When orthorhombic GaAlNAs (Pmm2) (+0.75% strain applied along the [100] axis) is calculated with PW91 (remark: doubtful), the density of states within about 0.2 eV of the Fermi level is 0.113 states/eV per atom.